Relaxed structures from a DFT study of C on O's site next to N on O's site in ZrO2 (P21/c); at a 3-fold site of O

They can include metastable forms, forms that only their symmetry keeps from distorting, and reference structures, such as a clean host or a free molecule. Many lattices were held, and may come from another functional. Learned potentials proposed many of the starting structures, and made any amorphous part.

A supercell with the defect (1 C, 1 N, 46 O and 24 Zr atoms, charge +2, net moment 1 μB), relaxed in r2SCAN:
72
Lattice="-6.0151 5.2249 5.2704 -6.0151 -5.2249 5.2704 3.43 0 10.5114" pbc="T T T"
O -3.481 0.876 3.45
Zr -1.788 -0.23 3.738
Zr -4.705 -2.832 4.178
Zr -4.665 2.379 4.183
O -2.986 -1.759 4.459
O -1.142 1.273 5.163
O -5.78 -1.281 5.402
O -0.716 -1.276 5.384
O -5.759 3.95 5.363
O -3.944 1.76 6.105
O -3.967 -3.515 6.186
Zr -2.253 -2.367 6.385
Zr -2.192 2.815 6.377
Zr -5.13 0.224 6.802
Zr 0.031 0.21 6.774
O -3.404 -0.842 7.096
O -6.533 -3.913 7.818
O -6.731 1.31 7.786
O -1.543 1.34 7.796
O -6.227 -1.353 8.026
O -1.065 -1.32 8.005
O -6.257 3.824 7.963
O 0.784 0.812 8.705
O -9.538 0.864 8.726
O -4.355 0.953 8.727
Zr -7.812 -0.239 8.995
Zr -2.643 -0.205 9
Zr 2.539 -0.214 8.956
N -4.514 -4.896 9.33
Zr -5.685 2.354 9.412
Zr -5.591 -2.784 9.5
O -3.775 -1.863 9.631
C -4.378 4.365 9.615
O -8.971 -1.738 9.756
O -7.139 1.253 10.421
O -1.989 1.295 10.416
O -6.616 -1.27 10.62
O -1.488 -1.25 10.624
O 0.374 1.724 11.33
O -4.751 1.831 11.255
O -4.863 -3.365 11.453
Zr -3.054 -2.407 11.626
Zr -2.995 2.791 11.703
Zr -11.149 0.12 12.007
Zr -5.888 0.249 12.004
Zr -0.815 0.201 12.046
O 0.905 -0.872 12.322
O -4.16 -0.779 12.259
O -4.221 4.352 12.285
O -9.356 -0.853 12.435
O -2.405 -3.889 13.025
O -7.509 1.377 13.023
O -2.387 1.353 13.058
O -6.945 -1.365 13.226
O -1.919 -1.356 13.279
O -1.896 3.87 13.258
O -5.233 0.867 13.948
Zr -8.318 -0.155 14.207
Zr -3.492 -0.225 14.266
Zr -6.361 -2.885 14.682
Zr -6.375 2.455 14.682
O -4.636 3.466 14.946
O -4.655 -1.761 14.958
O -2.835 -3.985 15.667
O -7.929 1.286 15.677
O -2.824 1.255 15.67
O -7.578 -1.3 15.851
O -5.65 1.742 16.602
Zr -3.897 -2.414 16.897
Zr -3.937 2.806 16.873
Zr -6.826 0.224 17.327
O -5.128 -0.906 17.596

A supercell with the defect (1 C, 1 N, 46 O and 24 Zr atoms, charge +2, net moment 1 μB), relaxed in HSE06:
72
Lattice="-6.0151 5.2249 5.2704 -6.0151 -5.2249 5.2704 3.43 0 10.5114" pbc="T T T"
O -3.466 0.895 3.428
Zr -1.792 -0.235 3.735
Zr -4.702 -2.832 4.182
Zr -4.659 2.375 4.187
O -2.997 -1.74 4.479
O -1.132 1.273 5.158
O -5.793 -1.283 5.411
O -0.723 -1.277 5.386
O -5.769 3.949 5.37
O -3.932 1.74 6.086
O -3.956 -3.528 6.166
Zr -2.253 -2.363 6.382
Zr -2.197 2.82 6.378
Zr -5.125 0.225 6.808
Zr 0.035 0.212 6.775
O -3.414 -0.862 7.116
O -6.518 -3.91 7.81
O -6.72 1.309 7.781
O -1.532 1.339 7.791
O -6.244 -1.351 8.034
O -1.074 -1.318 8.011
O -6.269 3.825 7.966
O 0.797 0.833 8.682
O -9.528 0.883 8.707
O -4.348 0.965 8.707
Zr 2.535 -0.215 8.95
Zr -7.82 -0.241 8.994
Zr -2.645 -0.206 8.999
N -4.506 -4.889 9.315
Zr -5.684 2.351 9.407
Zr -5.599 -2.78 9.509
C -4.386 4.374 9.595
O -3.793 -1.836 9.657
O -8.983 -1.721 9.775
O -7.125 1.252 10.414
O -1.975 1.295 10.412
O -6.628 -1.274 10.627
O -1.499 -1.251 10.631
O -4.738 1.82 11.233
O 0.388 1.703 11.308
O -4.853 -3.381 11.434
Zr -3.059 -2.401 11.626
Zr -2.994 2.788 11.708
Zr -11.147 0.123 12.002
Zr -0.809 0.202 12.047
Zr -5.885 0.255 12.008
O 0.89 -0.894 12.344
O -4.178 -0.799 12.286
O -4.23 4.334 12.297
O -9.36 -0.862 12.438
O -2.394 -3.889 13.017
O -7.503 1.375 13.019
O -2.374 1.35 13.051
O -6.955 -1.361 13.234
O -1.932 -1.354 13.288
O -1.908 3.869 13.265
O -5.216 0.895 13.923
Zr -8.321 -0.154 14.208
Zr -3.495 -0.226 14.267
Zr -6.357 -2.886 14.682
Zr -6.37 2.457 14.684
O -4.67 -1.739 14.981
O -4.65 3.492 14.968
O -2.823 -3.984 15.658
O -7.915 1.289 15.669
O -2.812 1.257 15.664
O -7.597 -1.3 15.856
O -5.634 1.722 16.579
Zr -3.904 -2.409 16.897
Zr -3.939 2.808 16.871
Zr -6.823 0.23 17.33
O -5.144 -0.925 17.618

A supercell with the defect (1 C, 1 N, 46 O and 24 Zr atoms, charge +2, net moment 1 μB), relaxed in PBEsol:
72
Lattice="-6.0151 5.2249 5.2704 -6.0151 -5.2249 5.2704 3.43 0 10.5114" pbc="T T T"
O -3.471 0.885 3.442
Zr -1.784 -0.237 3.737
Zr -4.706 -2.841 4.177
Zr -4.664 2.373 4.185
O -2.991 -1.751 4.465
O -1.142 1.274 5.165
O -5.782 -1.281 5.402
O -0.715 -1.275 5.382
O -5.764 3.951 5.362
O -3.937 1.755 6.1
O -3.96 -3.522 6.169
Zr -2.253 -2.361 6.382
Zr -2.19 2.824 6.379
Zr -5.133 0.232 6.803
Zr 0.028 0.217 6.772
O -3.413 -0.852 7.104
O -6.525 -3.909 7.816
O -6.729 1.312 7.783
O -1.539 1.339 7.795
O -6.23 -1.352 8.027
O -1.068 -1.322 8.005
O -6.256 3.827 7.963
O 0.794 0.821 8.693
O -9.527 0.873 8.715
O -4.349 0.955 8.717
Zr -7.807 -0.245 8.996
Zr -2.641 -0.211 8.998
Zr 2.541 -0.222 8.951
N -4.52 -4.891 9.335
Zr -5.681 2.348 9.41
Zr -5.592 -2.789 9.505
O -3.781 -1.849 9.646
C -4.392 4.361 9.618
O -8.978 -1.727 9.768
O -7.136 1.252 10.422
O -1.982 1.293 10.416
O -6.618 -1.271 10.623
O -1.488 -1.25 10.626
O -4.74 1.821 11.246
O 0.385 1.715 11.322
O -4.853 -3.373 11.444
Zr -3.05 -2.399 11.628
Zr -2.99 2.796 11.701
Zr -11.153 0.125 12.006
Zr -0.814 0.208 12.047
Zr -5.889 0.258 12.007
O 0.898 -0.882 12.332
O -4.171 -0.791 12.276
O -4.226 4.345 12.286
O -9.361 -0.854 12.444
O -2.399 -3.889 13.024
O -7.509 1.375 13.024
O -2.382 1.352 13.057
O -6.949 -1.367 13.23
O -1.921 -1.356 13.281
O -1.897 3.869 13.26
O -5.225 0.876 13.94
Zr -8.319 -0.159 14.206
Zr -3.49 -0.232 14.266
Zr -6.361 -2.893 14.683
Zr -6.378 2.447 14.684
O -4.663 -1.752 14.97
O -4.644 3.475 14.953
O -2.833 -3.987 15.664
O -7.928 1.285 15.677
O -2.82 1.256 15.668
O -7.582 -1.299 15.851
O -5.643 1.734 16.591
Zr -3.893 -2.404 16.897
Zr -3.936 2.814 16.871
Zr -6.824 0.229 17.328
O -5.135 -0.916 17.607

A supercell with the defect (1 C, 1 N, 46 O and 24 Zr atoms, charge +2, net moment 1 μB), relaxed in RPBE:
72
Lattice="-6.0151 5.2249 5.2704 -6.0151 -5.2249 5.2704 3.43 0 10.5114" pbc="T T T"
O -3.499 0.85 3.475
Zr -1.786 -0.232 3.736
Zr -4.708 -2.835 4.177
Zr -4.67 2.376 4.182
O -2.97 -1.783 4.432
O -1.152 1.269 5.167
O -5.767 -1.278 5.397
O -0.707 -1.274 5.381
O -5.749 3.955 5.356
O -3.96 1.783 6.128
O -3.979 -3.497 6.207
Zr -2.253 -2.366 6.384
Zr -2.191 2.817 6.376
Zr -5.134 0.228 6.804
Zr 0.028 0.21 6.775
O -3.392 -0.821 7.073
O -6.54 -3.911 7.825
O -6.742 1.314 7.79
O -1.554 1.341 7.799
O -6.214 -1.355 8.022
O -1.055 -1.324 8
O -6.243 3.823 7.96
O 0.768 0.785 8.733
O -4.36 0.94 8.75
O -9.553 0.84 8.75
Zr -7.808 -0.24 8.995
Zr -2.641 -0.209 9
Zr 2.542 -0.217 8.958
N -4.511 -4.899 9.345
Zr -5.683 2.354 9.416
Zr -5.587 -2.789 9.499
O -3.76 -1.888 9.606
C -4.374 4.35 9.621
O -8.957 -1.761 9.732
O -7.15 1.251 10.427
O -2.003 1.296 10.416
O -6.606 -1.266 10.616
O -1.478 -1.246 10.618
O -4.762 1.847 11.278
O 0.356 1.754 11.357
O -4.871 -3.35 11.474
Zr -3.051 -2.407 11.626
Zr -2.995 2.8 11.697
Zr -11.151 0.125 12.01
Zr -0.82 0.206 12.045
Zr -5.889 0.25 12.004
O -4.147 -0.761 12.235
O 0.925 -0.84 12.291
O -4.21 4.372 12.269
O -9.351 -0.841 12.424
O -2.417 -3.885 13.032
O -7.52 1.381 13.025
O -2.401 1.357 13.062
O -6.939 -1.373 13.221
O -1.907 -1.359 13.272
O -1.882 3.869 13.252
O -5.254 0.834 13.976
Zr -8.316 -0.159 14.206
Zr -3.49 -0.23 14.265
Zr -6.362 -2.887 14.681
Zr -6.377 2.453 14.682
O -4.636 -1.789 14.933
O -4.617 3.434 14.917
O -2.848 -3.987 15.674
O -7.941 1.282 15.683
O -2.837 1.251 15.675
O -7.565 -1.299 15.846
O -5.669 1.773 16.63
Zr -3.893 -2.412 16.898
Zr -3.935 2.81 16.873
Zr -6.827 0.226 17.327
O -5.11 -0.88 17.568
